hexagonal Ag2Ga2In (P63/mmc) was studied in r2SCAN, where its permittivity at 633 nm (ε1) equals -25 and its permittivity at 633 nm (ε2) equals 32.
orthorhombic RhSiZr (Pnma) was studied in r2SCAN, where its permittivity at 633 nm (ε1) equals 5.1 and its permittivity at 633 nm (ε2) equals 22.